Computed values

Compound  Symmetry  Method  Formation energy per atom [eV atom⁻¹]  measured
FeO  #119  r2SCAN+U  -1.37  FeO (wüstite, Fm-3m): formation enthalpy -272 kJ/mol (298.15 K, actual composition about Fe0.95O)
K7Na2LiTe  P-6m2  DFT (r2SCAN)  -0.26  -